When a surface Mo atom (bonded to 2 O and 10 Mo, and to N of the adsorbate; 1.0 Å below the adsorbate-free surface's top heavy atom) beside the adsorbed product of the step Ti(NMe2)4 → Ti(NMe2)3* + NMe2* on p(2×1)-O/Mo(110) (0.5 ML, threefold hollow) (adsorbed at an areal density of 0.89/nm²) is calculated with r2SCAN ΔSCF on r2SCAN+rVV10 geometries (remark: its lab check passed, but had no case like this; the product may have lower forms), the Fermi-referenced Mo 3d5/2 XPS binding energy calibrated to a single measured peak is 228.39 eV, the Mo 3d5/2 relative binding energy (substrate line set to zero) is 0.50 eV, the Mo 3d5/2 CLS in the initial-state approximation, relative to the substrate peak is 0.55 eV and the core-hole screening contribution to the Mo 3d5/2 BE shift relative to the substrate signal is -0.05 eV.